Simulation summary

Crystal, Theory, Interface energy [J/m²]
Yb₃Si₅ in contact with 6H-SiC(0001̄), r2SCAN, 1.77
YPb2 on Si(111), r2SCAN, 0.22
PtSn₄ in contact with 3C-SiC(001), r2SCAN, 1.19
Sr on InGaP2(110), r2SCAN, -1.90
V₂H in contact with BAs(001), r2SCAN, 1.00
Nb₃Ga₂ in contact with InGaAs₂(001), r2SCAN, 0.61
VRh₃ in contact with InAlAs₂(001), r2SCAN, 0.73
PdSn₄ in contact with Ga₂AsP(001), r2SCAN, 0.65
Zr₅Ge₃ in contact with InGaAs₂(001), r2SCAN, 0.17
La₂Sn₅ in contact with InGaP₂(001), r2SCAN, -0.36
Yb₃Ge₅ in contact with AlGaAs₂(001), r2SCAN, 0.01
"MnSi in contact with Si(110), with segregated Pt", r2SCAN, 0.85
MgEr on GaN(10-10), r2SCAN, -1.03
Yb₃Si₅ in contact with diamond(110), r2SCAN, 3.41
NbN in contact with H-terminated diamond(001), r2SCAN, 1.67
Sr in contact with AlAs(001), r2SCAN, -1.90
Fe in contact with Si(110), r2SCAN, 0.23
NiGa in contact with InGaP₂(001), r2SCAN, 0.43
VN in contact with Ge(001), r2SCAN, 1.24
Zn in contact with CdS(101̄0), r2SCAN, 0.05
VN in contact with AlAs(001), r2SCAN, 1.10
Tl in contact with SiGe(001), r2SCAN, 0.73
MoN in contact with O-terminated diamond(111), r2SCAN, -3.20
ErGa₂ in contact with β-Ga₂O₃(2̄01), r2SCAN, -1.17